Calculated properties

| crystal | space group | case | method | result |
|---|---|---|---|---|
| yttrium oxide Y4O | Pm-3m | Cl_{O} center, 1 in 8 | r2SCAN+D3(BJ) | substitution energy 2.49 eV |
| tantalum niobium vanadium nitride Ta2NbVN4 | Pmm2 | C_{N} center (next to 1 Nb, 3 Ta and 2 V), 1 in 16 | HISS | density of states within about 0.4 eV of the Fermi level 0.171 states/eV per atom |